DFT results

PBEsol on HSE06+D3(BJ) geometries predicts that the mean line of the regular S atoms inside the monolayer MoS2 in a stack of a-HfO2/1L-MoS2 heterostructure (remark: one small model of the interface) has a σ of the initial-state S 2p core-level shifts over atoms of 0.06 eV.
PBEsol on HSE06+D3(BJ) geometries gives the mean line of the regular S atoms inside the monolayer WS2 in a stack of a-HfO2/1L-WS2 heterostructure (remark: one small model of the interface) a σ of the initial-state S 2p core-level shifts over atoms of 0.07 eV.